Simulation summary

We ran r2SCAN+rVV10 on ordered K₀.₅Na₀.₅S [P6₃/mmc] and found that its volume is 26.1 Å^3/atom.

We ran hybrid DFT (HSE06) on Cd₃Ba₄O₄S₃ [P6₃mc] and found that its theoretical band gap is 3.02 eV.